{"formula": "substitutional Co on the Te site in freestanding 2H-MoTe2 monolayer", "xc": "hybrid DFT (HSE06)", "remark": "a hybrid suits the metal reservoir poorly; a lower bound, as the guest's own compounds aren't counted; not checked against measurements", "formation energy when neutral (Mo-rich, with Co from hcp Co) [eV]": 2.20, "formation energy when neutral (Te-rich, with Co from hcp Co) [eV]": 2.70}
{"formula": "substitutional Mg on the Mo site in freestanding 2H-MoS2 monolayer", "xc": "hybrid DFT (HSE06)", "remark": "not checked against measurements", "formation energy when neutral (from hcp Mg and bcc Mo) [eV]": 4.17}
{"formula": "Pt on W's site in free-standing monolayer 2H-WSe2", "xc": "rev-vdW-DF2", "remark": "a lower bound, as the guest's own compounds aren't counted; not checked against measurements", "formation energy when neutral (W-rich, with Pt from fcc Pt) [eV]": 3.56, "formation energy when neutral (Se-rich, with Pt from fcc Pt) [eV]": 2.08}
{"formula": "Co on Hf's site in free-standing monolayer 1T-HfS2", "xc": "hybrid DFT (HSE06)", "remark": "a hybrid suits the metal reservoir poorly; a lower bound, as the guest's own compounds aren't counted; not checked against measurements", "formation energy when neutral (Hf-rich, with Co from hcp Co) [eV]": 5.59, "formation energy when neutral (S-rich, with Co from hcp Co) [eV]": 0.28}
{"formula": "W on S's site in free-standing monolayer 2H-WS2", "xc": "r2SCAN+rVV10", "remark": "not checked against measurements", "formation energy when neutral (from bcc W and α-S) [eV]": 6.94, "formation energy when neutral (W-rich) [eV]": 5.67, "formation energy when neutral (S-rich) [eV]": 9.49}
{"formula": "substitutional defect Ir_Pt in an unsupported 1T-PtSe2 sheet one monolayer thick", "xc": "r2SCAN+rVV10", "remark": "a lower bound, as the guest's own compounds aren't counted; not checked against measurements", "formation energy when neutral (Pt-rich, with Ir from fcc Ir) [eV]": 0.91, "formation energy when neutral (Se-rich, with Ir from fcc Ir) [eV]": -0.16}
{"formula": "isolated Ru adatom on an unsupported hBN monolayer", "xc": "rev-vdW-DF2", "remark": "not checked against measurements", "formation energy when neutral (from hcp Ru) [eV]": 5.97}
{"formula": "intralayer interstitial Li in free-standing monolayer MoSe2 (2H phase)", "xc": "rev-vdW-DF2", "remark": "the same atoms are lower as another defect; not checked against measurements", "formation energy when neutral (from bcc Li) [eV]": 3.01}